[DFT (PBEsol)] C2GeSn, freestanding sheet (remark: doubtful: the cell and its end members may not have kept one structure): mixing energy relative to isostructural GeC and SnC sheets = 43.37 meV atom⁻¹
[PBE+D3(BJ)] Sn3GeC4, sheet (remark: doubtful: the cell and its end members may not have kept one structure): mixing energy relative to isostructural GeC and SnC sheets = 31.90 meV atom⁻¹